Calculated properties

Crystal	Functional	Result
−2.5%-strained AlAs with one Cd atom knocked off its site	PBEsol Born-Oppenheimer dynamics with relativistic knock-on kinematics	electron threshold energy for knock-on displacement 280 keV
+2.5%-strained GaAs with one Tl atom knocked off its site	PBEsol Born-Oppenheimer dynamics with relativistic knock-on kinematics	electron threshold energy for knock-on displacement 465 keV
+1%-strained AlP with one Cd atom knocked off its site	PBEsol Born-Oppenheimer dynamics with relativistic knock-on kinematics	electron threshold energy for knock-on displacement 259 keV
−0.2%-strained InP with one Tl atom knocked off its site	VASP (LDA)	electron threshold energy for knock-on displacement 605 keV; Frenkel pair formation energy 4.82 eV; return barrier 0.364 eV; relaxation volume of the pair -9.98 Å3
−1.1%-strained GaN with one Mg atom knocked off its site	VASP (LDA)	electron threshold energy for knock-on displacement 157 keV; Frenkel pair formation energy 8.22 eV; return barrier 1.36 eV; relaxation volume of the pair 10.1 Å3
+2.5%-strained InAs with one Hg atom knocked off its site	VASP (LDA)	electron threshold energy for knock-on displacement 373 keV; Frenkel pair formation energy 2.85 eV; return barrier 0.222 eV; relaxation volume of the pair -8.66 Å3